DFT results

ordered W0.5Mo0.5Si2 (Cmmm, No. 65) by PBE -> formation energy -0.4 eV per atom